Calculated properties

Zn at the Σ5 (310)[001] symmetric tilt grain boundary in fcc Cu, 1.24 solute atoms per nm² by GGA-PBEsol (remark: the same calculation in r2SCAN missed its lab check) => minimum segregation energy over all sites, relative to the most stable bulk Cu site (negative if bound) -0.19 eV